Calculated properties

formula	case	functional	remark	result
Sr/Hf co-doped zinc-blende GaN (16.7% Sr and 16.7% Hf, as fractions of cation sites)	stress-free, one quasi-random Ga32Sr8Hf8N48 cell	DFT-LDA	not checked against measurements	lattice constant a 4.684 Å
ZnO with 25% cation-site Be doping in the layered-hexagonal (h-BN-type) phase, layers held planar	clamped to the wurtzite phase's (0001) plane at +3% biaxial strain, one quasi-random Zn36Be12O48 cell	DFT-LDA	not checked against measurements	lattice constant a 3.146 Å; lattice constant c 4.658 Å
layered hexagonal (held flat) AlN with Li on 4.17% of the cation sites and P on 4.17% of the cation sites	stress-free, one quasi-random Al44Li2P2N48 cell	DFT-LDA	not checked against measurements	lattice constant a 3.269 Å; lattice constant c 4.097 Å
polar orthorhombic Hf$_{0.5}$Zr$_{0.5}$O$_2$ (space group Pca2_1) with 6.25% of the cations replaced by Ga and 6.25% by P	stress-free, one quasi-random Hf14Zr14Ga2P2O64 cell	DFT (r2SCAN)	not checked against measurements	lattice constant a 5.289 Å; lattice constant b 5.031 Å; lattice constant c 5.093 Å
polar orthorhombic Hf$_{0.5}$Zr$_{0.5}$O$_2$ (space group Pca2_1) with 3.12% of the cations replaced by La and 3.12% by P	stress-free, one quasi-random Hf15Zr15LaPO64 cell	r²SCAN+rVV10	not checked against measurements	lattice constant a 5.272 Å; lattice constant b 5.054 Å; lattice constant c 5.100 Å
rock salt Zn0.67Mg0.33O with S on 4.17% of the anion sites	stress-free, one quasi-random Zn32Mg16O46S2 cell	r²SCAN+rVV10	not checked against measurements	lattice constant a 4.276 Å
ZnO in the flat-layer P6_3/mmc-type hexagonal structure (planarity imposed), with Li on 16.7% and Sc on 16.7% of cation sites	stress-free, one quasi-random Zn32Li8Sc8O48 cell	DFT (PBEsol)	not checked against measurements	lattice constant a 3.454 Å; lattice constant c 4.408 Å
perovskite cell of 8 BaTiO$_3$ units with co-substitution of 6 Ba by Nd and 6 Ti by Al	one quasi-random cell, stress-free, space group Ama2, pseudocubic axes a ≤ b ≤ c	DFT (PBEsol)	not checked against measurements; its symmetry isn't settled; one mode may be slightly unstable	lattice constant a 3.788 Å; lattice constant b 3.816 Å; lattice constant c 3.816 Å; volume per formula unit 55.17 Å³; mean bond angle at the anions that join octahedra 165.8 degrees; largest deviation of a cell angle from 90° 0.3 degrees